Formula	Symmetry	Method	Result
Au$_2$Ag	Fddd	OFR2	N(E) within ~0.4 eV of E$_F$ 0.297 states/eV per atom
Mg$_2$Rh$_5$NiB$_2$	P4/mbm	HSE06 hybrid DFT	N(E) within ~0.4 eV of E$_F$ 0.265 states/eV per atom; spin polarization near E$_F$ -8.55 %; largest local spin magnetic moment μ$_{spin}$ 1.304 μB